NH2NH(ads) → NHNH(ads) + H(ads) on the Ru(0001) surface
functional: optB88-vdW//rev-vdW-DF2
remark: not checked against measurements
energy of reaction with all species adsorbed separately: 0.04 eV

amorphous InGaZnO4 of low density (4.75 g/cm³), Zn atom (bonded to 4 O; 3.36 Å from the defect) at an O vacancy holding one H (charge -1; as H on metal; the missing O was bonded to 2 In and 1 Ga; nearest metals Ga at 1.9 Å, In at 2.0 Å, In at 2.2 Å, Zn at 3.3 Å and Zn at 3.4 Å)
functional: HSE06 on r²SCAN geometries
remark: such values missed their lab check; a learned potential made the glass; the structure isn't a minimum in HSE06; metals trap two of the electrons, and in HSE06 such forms are almost never as stable as charge +1
nuclear quadrupole coupling constant C_Q of ⁶⁷Zn: 20.9 MHz

*N2H4 → *NH2NH + *H on Mo(110) predosed with oxygen to 10.7 atoms nm⁻², supercell area of 1.12 nm²
functional: harmonic transition-state theory on rev-vdW-DF2
remark: this method missed its lab check on clean surfaces' barriers; the layer has a lower arrangement that the search missed; the barrier may be too high, as the path starts above the reactants' lowest state; any barrier to entering the layer is left out
decadic logarithm of the reactive sticking coefficient at 300 °C in the absence of blocking by the layer: 0.0

aqueous conversion of [Zn(NH3)2(H2O)4]²⁺ (octahedral, singlet) to [Zn(NH3)2(H2O)3]²⁺ (trigonal bipyramidal, singlet), balanced with H2O(l)
functional: ωB97M-V/SMD//B3LYP-D4 with no outer waters
remark: not checked against measurements
standard free energy change ΔG° at 25 °C: -6.8 kJ/mol

(101) surface of α-cristobalite SiO2 with 4.9 Q³ silanols/nm², band of the rock of CH3 bonded to N (the lower in wavenumber of 2 such; 4 modes per cell) at the reacting site after the step O-H* + Hf(NEtMe)4 → O-Hf(NEtMe)3* + HNEtMe, 1.6 nm² surface cell
functional: r²SCAN+rVV10
remark: not checked against measurements; the product may have lower forms
out-of-plane IR intensity per cell: 18 km/mol

polar orthorhombic (Pca21) HfO2, stress-free, single domain, axis 1 the long one and 3 along the polarization as counted from fluorite
functional: r2SCAN
remark: not checked against measurements
d33: -1.6 pm/V
d31: -3.5 pm/V
d32: -1.7 pm/V
d15: -3.1 pm/V
d24: 6.5 pm/V
film piezoelectric modulus d33,f under substrate clamping, along c: -3.10 pm/V

single gas-phase pair of neutral Li and Be atoms, lowest electronic state found, head-on collision, vs. center-of-mass energy
functional: scalar-relativistic ωB97M-V
remark: not checked against measurements
minimum interatomic separation R_min in a collision at 1 eV: 1.761 Å
minimum interatomic separation R_min in a collision at 3 eV: 1.431 Å
minimum interatomic separation R_min in a collision at 10 eV: 0.968 Å
minimum interatomic separation R_min in a collision at 30 eV: 0.628 Å
minimum interatomic separation R_min in a collision at 100 eV: 0.3987 Å
minimum interatomic separation R_min in a collision at 300 eV: 0.2311 Å

dissociation of adsorbed SiF into adsorbed F and Si on Ir(111)
functional: RPBE//rev-vdW-DF2
remark: not checked against measurements
energy of reaction with all species adsorbed separately: 2.07 eV